WC predicts that CaZrN2 (R-3m) (on the lattice of SrZrN2) has a computed minimum vertical band gap of 1.121 eV.
DSH predicts that Bi2BrI3La2O4 (I4mm) has a computed minimum vertical band gap of 3.478 eV.
DFT-PBEsol predicts that Mg3Hg2S4Te (Imm2) has a computed minimum vertical band gap of 0.518 eV.
DFT-PBEsol predicts that As4Be2GeSn (I-4) has a computed minimum vertical band gap of 0.822 eV.
DFT-PBEsol predicts that B3RbS5 (P1) (with the lattice vectors of KB3S5) has a computed minimum vertical band gap of 2.470 eV.
r²SCAN0 gives In6GaAs7 (R3) (on the lattice of In6GaP7) a computed minimum vertical band gap of 2.042 eV.
DFT-HSE06 predicts that BaSr2CaSn2Ti2O12 (R3m) has a computed minimum vertical band gap of 4.116 eV.
Experimentally, unstrained SnTe (rock-salt, Fm-3m) has a band gap of 0.3 eV (0 K, direct). DFT-HSE06 predicts that SnTe (tin monotelluride) (Pnma) (under uniaxial strain of -0.5% in the [010] direction) has a computed minimum vertical band gap of 0.967 eV.